Calculated properties

We ran DFT-r2SCAN on interstitial He in Si2ON2 (Imm2) and found that its binding energy of a single interstitial He atom is -0.31 eV, its effective volume of one added helium atom is 4.7 Å3 and its net cell magnetic moment change ΔM for one added He atom is 0.00 μB.
We ran DFT-r2SCAN on a He interstitial in niobium selenide Nb₂Se (C2/m) and found that its binding energy of a single interstitial He atom is 0.00 eV, its effective volume of one added helium atom is 0.0 Å3 and its net cell magnetic moment change ΔM for one added He atom is 0.00 μB.
We ran DFT-r2SCAN on interstitial He in V4AlC3 MAX phase (P63/mmc) and found that its binding energy of a single interstitial He atom is -4.14 eV, its effective volume of one added helium atom is 6.1 Å3 and its net cell magnetic moment change ΔM for one added He atom is 0.00 μB.
We ran DFT-PBEsol on interstitial He in Th3SiC (Cmcm) and found that its binding energy of a single interstitial He atom is -1.67 eV, its effective volume of one added helium atom is 3.8 Å3 and its net cell magnetic moment change ΔM for one added He atom is 0.00 μB.